Cu$_{2}$In$_{3}$Sn (space group #42) by r2SCAN -> principal plasma energy ratio ħω_p,mid/ħω_p,max 0.97, solar absorptivity of a planar surface 18 %, T$_{vis}$ (daylight, 10 nm thick film) 12 %, plasmonic figure of merit −ε′/ε″ at 633 nm 0.91, reflectance R at λ = 633 nm 78 %, variation of reflectance R with polarisation at 633 nm 2 points
Cu$_{8}$Co$_{7}$AlO$_{16}$ (space group #166) by r²SCAN+U -> G-modulus 75 GPa, tensile modulus 201 GPa